Simulation summary

Calculations on substitutional sodium on the silicon site in 3C-SiC with r2SCAN with HSE06 band edges (remark: further charges may be stable) yield a trap level E_t − E_v (0/-1) of 1.82 eV, a trap depth E_c − E_t (0/-1) of 0.41 eV, a trap level E_t − E_v (-1/-2) of 2.20 eV and a trap depth E_c − E_t (-1/-2) of 0.03 eV.
With r2SCAN with HSE06 band edges, we obtain for a sodium vacancy in Sn₂Na₃ClF₆ [R3̄c] (Wyckoff position 12c at (0, 0, 0.18), growth conditions giving the defect its lowest formation energy) a defect formation energy E^f for a mid-gap Fermi level of 0.72 eV.
With r2SCAN+rVV10 with HSE06 band edges, we obtain for Al vacancy in Cu2InAlTe4 [I-42m] (in the growth that favours it most) a defect formation energy E^f for a mid-gap Fermi level of 1.40 eV.
Calculations on substitutional niobium on the hafnium site in HfS₂ [R3̄m] with HSE06 yield a trap level E_t − E_v (+1/0) of 0.90 eV, a trap depth E_c − E_t (+1/0) of 0.91 eV, a trap level E_t − E_v (0/-1) of 1.61 eV and a trap depth E_c − E_t (0/-1) of 0.21 eV.
Calculations on the (101) NaH₂AsO₄·H₂O surface [P2₁/m] (half a layer of H termination above 2 O, from the bulk band edges) with HSE06 yield an electron affinity χ of 2.3 eV.
With r2SCAN with HSE06 band edges, we obtain for K on Ba's site in BaBi2B4O10 [P21/c] (remark: further charges may be stable) a zero-phonon line energy E_ZPL for capture of an electron by the defect with charge 0 of 3.89 eV, a lattice relaxation energy for electron capture by the 0 charge state of 1.15 eV, an average phonon energy ⟨ħω⟩ for electron trapping at a defect of charge 0 of 86 meV, a Huang–Rhys factor (lower bound) for electron capture in the 0 charge state of 13.4, a classical barrier for electron capture by multiphonon emission at a center of charge 0 of 1.64 eV and a photoluminescence peak energy for radiative recombination of a conduction-band electron with the defect in charge state 0 of 2.75 eV.
With r2SCAN with HSE06 band edges, we obtain for interstitial N in MgZrN2 [R-3m] (remark: further charges may be stable) an unpaired electron count at charge +3 of 0.00, an unpaired electron count at charge +2 of 1, an unpaired electron count at charge +1 of 2 and an unpaired electron count at charge -1 of 0.00.
With r2SCAN, we obtain for the (110) fluorite-type Sn₂Pt surface (Sn2Pt termination above Sn2Pt) an azimuthally averaged tensile surface stress of 2.5 N/m.
With HSE06, we obtain for the (001) surface of Ba4Sn3O10 [Cmce] (ending in half a plane of O over O, from the bulk band edges) an ionization potential of 7.2 eV.
Calculations on the (101̄1) Mn₃NbP₆O₂₄ surface [R3] (O (out of PO) termination above O, P, 2 O (out of 3 O) and PO₂) with r2SCAN (remark: The work function lies outside the usual range, so it may be wrong) yield a WF of 9.1 eV.
Calculations on a disordered solid solution of Y₀.₆₅Sc₀.₃₅VO₄ [I4₁/a] with r2SCAN yield a heat of mixing of 8.3 meV per atom, an interaction parameter of mixing Ω_mix of 0.220 eV per shared site, a crystal density of 4.61 g/cm³ and an excess volume relative to Vegard's law of 0.1 %.
With HSE06, we obtain for substitutional indium on the gallium site in zinc-blende GaP (remark: shallow levels aren't counted) an only stable defect charge of 0 e.
With r2SCAN, we obtain for the (101) Pt₄Ni surface [I4/m] (Ni termination above Pt and, on the other side, Pt termination above Pt and Pt) an average surface formation energy of 1.95 J/m2 and a tensile surface stress averaged over both faces and all in-plane directions of 1.6 N/m.
Calculations on the (201̄) In₅Bi₃S₁₂ surface [C2/m] (half a layer of In termination above 2 S) with r2SCAN yield a surface relaxation Δz of the outer In atoms (relative to the slab center, outward positive) of -0.49 Å.
With r2SCAN+rVV10 with HSE06 band edges, we obtain for substitutional iron on the tin site in Sn₂TeSe₆ [C2/m] (remark: further charges may be stable) a zero-phonon line (ZPL) for hole capture at q = -1 of 0.30 eV and a lattice relaxation energy for hole capture by the -1 charge state of 0.15 eV.
Calculations on titanium in an interstitial position in 2H-WSe₂ with r2SCAN+rVV10 with HSE06 band edges (remark: further charges may be stable) yield a trap level E_t − E_v (+2/+1) of 0.88 eV and a trap depth E_c − E_t (+2/+1) of 0.62 eV.
With r2SCAN with HSE06 band edges, we obtain for a nitrogen-on-silicon antisite in sinoite (Si₂ON₂) a zero-phonon line (ZPL) for hole capture at q = -1 of 3.36 eV, a lattice relaxation energy for hole capture by the -1 charge state of 1.71 eV, an average vibrational quantum for hole capture by a center of charge -1 of 52 meV, a crossing-point barrier for nonradiative multiphonon hole capture by the center in charge state -1 of 0.40 eV, an E_em (radiative h⁺ capture, initial charge -1) of 1.65 eV and a PL band width W(300 K) for hole capture by the -1 state of 0.80 eV.
With HSE06, we obtain for the (100) Cu₂Te₂O₅Cl₂ surface [P4̄] (half a layer of O termination above Cl, from the bulk band edges) an electron affinity χ of 4.8 eV.
Calculations on nitrogen interstitial migration in HfSc₅N₅ [C2/m] (path: the easiest that leads in all three directions) with r2SCAN on a learned potential's paths yield a 3D migration barrier of 7.91 eV.
Calculations on the (110) C15 Fe₂Gd surface [Fd3̄m] (half a layer of Fe termination above GdFe) with r2SCAN yield a local magnetic moment of the topmost Fe atoms of 2.90 Bohr magnetons and a local magnetic moment of the topmost Gd atoms of 7.51 Bohr magnetons.
With r2SCAN, we obtain for the germanium–silicon complex (Ge_Al–Si_Al) in w-AlN a metastable trap level E_t − E_v (+2/+1) of 3.73 eV, a metastable trap level E_t − E_v (+1/0) of 3.22 eV, a metastable trap level E_t − E_v (0/-1) of 4.80 eV and a metastable trap level E_t − E_v (-1/-2) of 4.81 eV.
Calculations on diffusion of the Hf_Ti-V_Ti complex in anatase TiO₂ (4- charge state) with r2SCAN (remark: The r2SCAN search in 216 sites also met a path whose top is at only about 2.3 eV) yield a migration barrier in the (1 0 1̄) plane of 2.70 eV, a highest solute-jump saddle-point energy E_sp of 2.70 eV and an upper bound to the energy barrier for migration in three dimensions of 2.75 eV.
With r2SCAN with HSE06 band edges, we obtain for N on O's site in Ti2O(PO4)2 [P-1] (site 2i at 0.1 0.24 0.21) an unpaired electron count at charge +1 of 2, an unpaired electron count at charge 0 of 1 and an unpaired electron count at charge -1 of 0.00.
With r2SCAN with HSE06 band edges, we obtain for a barium vacancy in BaMg₃C₄O₁₂ [R32] (under the most favorable growth conditions for the defect) (remark: further charges may be stable) a defect formation energy E^f for a mid-gap Fermi level of -1.74 eV.